Computed values

Si substituting for Hf at the 180° domain wall on (100) in ferroelectric orthorhombic (Pca2_1) HfO2, defect of charge 0 at (0.5, 0, 0.5) in paraelectric parent coordinates, one per 51 Å² of wall, tetragonal pattern unreversed, polar layers unshifted, oxygen staying within its cation tetrahedron as the wall advances | LDA on r2SCAN+rVV10 geometries (remark: not checked against measurements; depends on the cell's width) | domain-wall motion barrier without the defect, for the same wall area 0.316 eV
Gd substituting for Hf at a (011)-oriented head-to-tail 90° domain wall in ferroelectric orthorhombic HfO2 (Pca21), b–c twin boundary via (a,c,b), defect with q = -1 at (0.5, 0.5, 0) in nonpolar parent coordinates, areal defect density 1/(74 Å²), boundary migrates with O remaining in the same cation tetrahedron | r2SCAN on r2SCAN+rVV10 geometries (remark: not checked against measurements) | domain-wall motion barrier without the defect, for the same wall area 0.064 eV
vacant O site at the 180° domain wall lying in the (010) plane of the polar o-phase (Pca2₁) of HfO2, same tetragonal distortion in both domains, no polar-layer offset, q = +2, defect at nonpolar parent coordinates (0.25, 0.25, 0.25), 4-coordinate O site, 53 Å² of DW per defect, DW motion without O leaving its cation tetrahedron | r2SCAN+rVV10 (remark: not checked against measurements) | domain-wall motion barrier without the defect, for the same wall area 0.264 eV
Y in place of Zr paired with a vacancy of O at the 180° domain wall on (100) in polar orthorhombic (Pca21) ZrO2, with the tetragonal pattern reversed and the polar layers in register, charge +1, defect at (0, 0, 0) and (0.25, -0.25, -0.25) of the non-polar parent's cell, 3-fold O site, one defect per 51 Å² of wall, wall moving with oxygen crossing the cation plane | HSE06 on r2SCAN+rVV10 geometries (remark: not checked against measurements) | domain-wall motion barrier without the defect, for the same wall area 0.079 eV